Computed values

HSE06 gives KNaZnS2 in C2/c a calculated Eg of 3.42 eV.

OFR2 predicts that GaAlB2P4 in #38 has a calculated Eg of 0.90 eV.